Computed values

| Formula | Symmetry | Case | Functional | Remark | Result |
|---|---|---|---|---|---|
| vacancy-compensated Tb-doped Pca2₁ ZrO2, Tb on 18.8% of cation sites and vacancies on 4.69% of O sites | - | stress-free, one quasi-random Zr26Tb6O61 cell, single domain, axis 1 the long one and 3 along the polarization as counted from fluorite | DFT (r2SCAN) | not checked against measurements; the polar phase is strongly distorted; a more distorted form of the stress-free polar phase is lower | elastic modulus C44 64 GPa; elastic modulus C55 53 GPa; elastic modulus C66 72 GPa |
| quartz (O2Si) | No. 154 | interstitial potassium neighboring carbon on the oxygen site, net spin 2 μB at charge +1 and 1 μB at charge 0, in a metastable form at charge +1 | hybrid DFT (HSE06) | a lower electronic state was found; such energies were too low in their lab check | photon energy of vertical emission on electron capture at charge +1, if radiative 4.23 eV; vertical defect-to-conduction-band transition energy, initial charge 0 7.59 eV; vertical photoluminescence energy for hole capture at charge 0 0.24 eV; vertical hole photoionization energy of the defect in charge state +1 3.59 eV |
| 4H-SiC(0001), with one OH on each top Si atom | - | reaction O-H* + SiH3(NiPr2) → O-SiH3* + HNiPr2 (first ligand exchange), 0.98 nm² cell | rev-vdW-DF2//r2SCAN+rVV10 | r2SCAN+rVV10 missed its lab check on barriers; a higher saddle may lie on the way; a lower path may exist; on the hexagonally stacked one of this polytype's two terraces | activation barrier from the adsorbed state 0.59 eV; relative energy of the transition state (zero = separated reactants) 0.15 eV |
| Si(100)-(2×1), with one Br on each dimer atom | - | etch step (*Si)2SiBr2 + Cl(g) → (*Si)SiBr2Cl + *Si• (Cl• breaking the Si-Si back bond; once the site has reacted with 1 Br2), 1.18 nm² cell | HSE06-D3(BJ)//r2SCAN+rVV10 with a ωB97M-V cluster correction | not checked against measurements; includes the strain of a crowded layer; one ligand starts as a bridge to another atom; without the halogen atom's spin-orbit coupling | E_ads of the reactant prior to reaction (more negative = stronger binding) -0.36 eV |